According to rVV10, trigonal Ge2SSe3 (No. 164) has a density of electronic states g(E) within roughly 0.4 eV on either side of the Fermi level of 0.428 states/eV per atom. At the DFT (r2SCAN) level, orthorhombic TaNb2Au6Ga3 (No. 65) shows a density of electronic states g(E) within roughly 0.4 eV on either side of the Fermi level of 0.475 states/eV per atom. According to DFT (PBEsol), tetragonal Ca3MgCdAl (No. 139) has a density of electronic states g(E) within roughly 0.4 eV on either side of the Fermi level of 0.640 states/eV per atom, a Voigt–Reuss–Hill shear modulus of 20.85 GPa, a Young's modulus (Voigt–Reuss–Hill average) of 51.83 GPa, a maximum zone-centre vibrational frequency of the computational cell of 221.9 cm-1, an alloy formation enthalpy from the P4/mmm parent compounds Ca3Mg2Al and Ca3Cd2Al of 2.840 meV/atom and a Poisson's ratio (Hill) of 0.243. At the DFT (PBEsol) level, MnIn4 (Im-3m) shows a density of electronic states g(E) within roughly 0.4 eV on either side of the Fermi level of 0.358 states/eV per atom, a maximum zone-centre vibrational frequency of the computational cell of 262.9 cm-1 and a maximum site-projected spin moment of 2.022 μB. According to WC, tetragonal Ag5PdSn2 (No. 139) has a density of electronic states g(E) within roughly 0.4 eV on either side of the Fermi level of 0.360 states/eV per atom. At the DFT (PBEsol) level, Nb6Pt3Cu2Ni (C2/m) shows a density of electronic states g(E) within roughly 0.4 eV on either side of the Fermi level of 0.692 states/eV per atom, a Voigt–Reuss–Hill shear modulus of 86.05 GPa, a Young's modulus (Voigt–Reuss–Hill average) of 228.6 GPa, a maximum zone-centre vibrational frequency of the computational cell of 264.1 cm-1, an alloy formation enthalpy from the P4/mmm parent compounds Nb2PtNi and Nb2PtCu of -2.384 meV/atom and a Poisson's ratio (Hill) of 0.328. According to DFT (LDA), monoclinic Ta10CoCu (No. 12) has a density of electronic states g(E) within roughly 0.4 eV on either side of the Fermi level of 0.818 states/eV per atom, a spin polarization around the Fermi energy of -1.36 % and a maximum site-projected spin moment of 0.397 μB. According to TASK, tetragonal HgSnBi2 (No. 122) has a density of electronic states g(E) within roughly 0.4 eV on either side of the Fermi level of 0.144 states/eV per atom.